First-principles data

VSi2 in P6222, free-standing 1.9 nm thick (0001) film, 9 atomic layers by RPBE on rescaled r²SCAN geometries → largest atomic magnetic moment 1.19 μB, lowest atomic magnetic moment (negative if opposed to the largest) -0.01 μB, net sum of the atomic magnetic moments (per 27-atom cell) 3.03 μB
indium gallium oxide (amorphous, 1 In per 5 Ga), O atom (bonded to 3 Ga; 3.96 Å from the defect) at interstitial H (charge -1; as a hydroxyl; nearest metals Ga at 2.3 Å, Ga at 2.5 Å, Ga at 2.6 Å, Ga at 2.7 Å and Ga at 2.7 Å) by LAK on r²SCAN geometries (remark: such values missed their lab check; a learned potential made the glass; metals trap two of the electrons, and in HSE06 such forms are almost never as stable as charge +1; includes a lasting rearrangement of the glass) → quadrupole coupling C_Q of ¹⁷O 2.65 MHz
iridium monosilicide in No. 62, W hopping between interstitial positions, axes b < a < c by PBEsol on r²SCAN geometries (remark: not checked against measurements) → migration barrier (along [010]) 1.55 eV, migration barrier (within the (100) plane) 1.55 eV, migration barrier (in all three dimensions) 1.56 eV, solution energy at the highest saddle (against bulk W) 5.17 eV
cyclo[CCCHCH(O)CH]_ad → CHCCCHCHO_ad on the (100) surface of Ir by harmonic transition-state theory on optB88-vdW//rev-vdW-DF2 (remark: the same calculation in rev-vdW-DF2 missed its lab check on barriers) → log10 of the forward rate constant in s⁻¹ (200 °C) 3.6, log10 of the forward rate constant in s⁻¹ (300 °C) 5.4, log10 of the forward rate constant in s⁻¹ (400 °C) 6.7, log10 of the backward rate constant in s⁻¹ (300 °C) 0.9
a free-standing (100) film of 8 cation layers cut from anatase (I41/amd) TiO2, 2×1 cell, with 3 × (O added as a peroxide) on each face per 72 Å² cell by r²SCAN+rVV10 (remark: not checked against measurements) → mean bond length of O bound to 2 cations (at the surface) 1.83 Å, mean Bader charge of O bound to 2 cations (at the surface) -1.02 e, mean bond length of O bound to 3 cations (at the surface) 1.98 Å, mean Bader charge of O bound to 3 cations (at the surface) -1.21 e, mean bond length of peroxide O bound to 1 cation (at the surface) 1.84 Å, mean Bader charge of peroxide O bound to 1 cation (at the surface) -0.48 e
MgZnO2 (Pmc21) with In on 6.25% of the Zn sites (1.3×10²¹ cm⁻³), ordered alloy, periodic array of neutral dopants, at the undoped r2SCAN lattice, no spin-orbit coupling by LAK on r²SCAN geometries (remark: not checked against measurements) → Fermi level above the conduction band edge (undoped host with as many electrons in jellium) 1.086 eV
Al2O3(0001) (α phase) with a hydroxylated surface of 5.1 terminal and 5.1 bridging OH per square nanometre, etch step *Al + *OH + HI(g) → *Al-I + H2O(g) (HI turning OH into H2O), 1.37 nm² cell by r²SCAN+rVV10 → highest occupied level of the slab (before the step, relative to vacuum) -7.48 eV, lowest unoccupied level of the slab (before the step, relative to vacuum) -1.77 eV, highest occupied level of the slab (after the step, with any gaseous product gone, relative to vacuum) -6.97 eV, lowest unoccupied level of the slab (after the step, with any gaseous product gone, relative to vacuum) -1.96 eV
SiHCl3 on clean GaAs(110), coverage 0.74 per nm², reacted: split into SiHCl2 (on As) and Cl (on Ga), 1 Si-Cl bond opened by ωB97M-V//r²SCAN+rVV10 (remark: the same calculation in r2SCAN+rVV10 missed its lab check; other products may be lower) → reactive adsorption energy from the gas (negative if exothermic) -1.20 eV
adsorbate-free (10-10) surface of wurtzite-type ZnO, reaction Si2Cl6 → SiCl3* + SiCl3* (dissociative adsorption; SiCl3 = trichlorosilyl), 1.34 nm² cell by transition-state theory on HSE06-D3(BJ)//r²SCAN+rVV10 (remark: r2SCAN+rVV10 missed its lab check on barriers) → log10 of the rate constant of crossing the barrier in s⁻¹ (from the adsorbed state, 100 °C) 8.5, log10 of the rate constant of crossing the barrier in s⁻¹ (from the adsorbed state, 200 °C) 9.3, log10 of the rate constant of crossing the barrier in s⁻¹ (from the adsorbed state, 300 °C) 9.9, log10 of the rate constant of crossing the barrier in s⁻¹ (from the adsorbed state, 400 °C) 10.3
bare TiN(100), surface N atom (bonded to 5 Ti, and to Al of the adsorbate; level with the adsorbate-free surface's top heavy atom) beside intact adsorbed AlHMe2, coverage 0.86 per nm² by PBEsol ΔSCF on r²SCAN+rVV10 geometries (remark: its lab check passed, but had no case like this) → core-level N 1s binding energy (from the Fermi level, calibrated to one measured line) 397.36 eV, core-level N 1s binding-energy shift (relative to the substrate's own line) -0.08 eV
the reaction Si2H6* → SiH3SiH2* + H* on Si-terminated NbSi2(10-12) precovered with 7.8 CH3O per nm², 1.53 nm² cell by harmonic transition-state theory on r²SCAN+rVV10//rev-vdW-DF2 (remark: the same calculation in rev-vdW-DF2 missed its lab check on clean surfaces' barriers; the surface itself rearranges; an adsorbed state may be short-lived; the barrier may be far too high, as the top wasn't joined to the reactant; no saddle, as the path falls straight to the products) → log10 of the backward rate constant in s⁻¹ (300 °C, per site at unit coverages) 8.4
Ti2 adsorbed on single-layer 1T-PtSe2, lowest form found, including any reaction with the surface by r²SCAN+rVV10 (remark: this method missed its lab check; an atom lies within the surface; it reacts with the surface, and a lower structure may well be missing) → binding energy per atom against isolated adatoms (positive if bound) 0.05 eV, energy per atom relative to the bulk metal -0.79 eV, binding energy per atom against free atoms (positive if bound) 5.66 eV